{"compound": "film of Pd(001) on ZrO₂(101) (tetragonal zirconia type)", "method": "r2SCAN+rVV10", "equilibrium interfacial distance d_0 [angstrom]": 1.73}
{"compound": "film of Ag(001) on β-YF3-type YF₃(010)", "method": "r2SCAN+rVV10", "equilibrium interfacial distance d_0 [angstrom]": 2.55}
{"compound": "Pd(111) on HfO2(111) (baddeleyite structure)", "method": "r2SCAN+rVV10", "equilibrium interfacial distance d_0 [angstrom]": 1.76}
{"compound": "Ag(111) on GeO2(0001) (quartz structure)", "method": "r2SCAN+rVV10", "equilibrium interfacial distance d_0 [angstrom]": 3.04}